According to BLYP, a (010)-oriented surface of palladium nickel germanide (PdNiGe2) (No. 26) (12.0 Å film) (remark: doubtful: it includes the strain energy of another functional's geometry) has a specific surface energy of 0.82 J/m^2.

According to SevenNet-l3i5 (machine-learned potential), a (100)-oriented surface of Ir-Co-Pt compound IrCo2Pt (No. 119) (5.5 Å film) has a specific surface energy of 2.61 J/m^2.

At the DFT (PBEsol) level, InSeTeY(11-20) (No. 160) (4.2 Å film) shows a specific surface energy of 0.45 J/m^2.

Experimentally, the (110) surface of InP (F-43m) has a surface energy of 0.86 J/m² (single crystal, (110) face, indentation bend fracture). At the optB86b-vdW level, the (110) surface of zinc-blende InP (F-43m) (16.8 Å film) (remark: doubtful: it includes the strain energy of another functional's geometry) shows a specific surface energy of 0.77 J/m^2.

According to DFT (PBE), Cd2ClP(11-20) (No. 156) (4.3 Å film) (remark: doubtful: it includes the strain energy of another functional's geometry) has a specific surface energy of 0.15 J/m^2.

At the DFT (PBEsol) level, a (11-20)-oriented surface of indium gallium antimonide (In2GaSb3) (No. 156) (4.5 Å film) shows a specific surface energy of 0.39 J/m^2.

According to SevenNet-0 (machine-learned potential), a (110)-oriented surface of Mn-Co-Ni compound MnCo2Ni (No. 25) (6.1 Å film) has a specific surface energy of 1.45 J/m^2.

Experiment gives Al (fcc, Fm-3m) a mean surface energy of 1.169 J/m² (polycrystal, ultrasonic measurement). At the PET-MAD-S 1.6 (machine-learned potential) level, fcc Al(110) (5.6 Å film) shows a specific surface energy of 1.02 J/m^2.